[rev-vdW-DF2] Si(110), with one H on each top Si atom, band of the Si-H stretch of SiH bonded to three Si (the higher in wavenumber of 2 such; one mode per cell) at the reacting site after the step Si-H* + SiMe3(NMe2) → Si-SiMe3* + HNMe2, 1.3 nm² cell (remark: not checked against measurements; the product may have lower forms): out-of-plane IR intensity per cell = 2.3 km/mol
[rev-vdW-DF2] α-cristobalite SiO2(101) with 4.9 single silanols per nm², band of the O-H stretch of weakly hydrogen-bonded OH bonded to Si (the higher in wavenumber of 2 such; one mode per cell) at the reacting site before the step O-HfCl3* + NH3 → O-HfCl2(NH2)* + HCl (earlier: HfCl4 binds at O-H and loses Cl as HCl), 1.6 nm² cell (remark: not checked against measurements): out-of-plane IR intensity per cell = 1.9 km/mol